compound, system, functional, remark, O K-edge absorption onset at a cross section of 0.25 Mb [eV], center of gravity of the O K-edge absorption from 528 to 548 eV [eV], energy position E_max of the only O K-edge XAS maximum [eV]
amorphous InGaZnO4 (cooled at 3 K/ps), "O atom (neighbours Ga at 1.83 Å (which has 4 O), Zn at 1.91 Å (5 O), In at 2.14 Å (5 O)), defect-free, quenched sample 1, 1 eV broadening, energy scale calibrated to ZnO's measured peak", LAK with a full core hole on r2SCAN geometries, such values missed their lab check; a learned potential made the glass, 532.22, 538.62, 534.0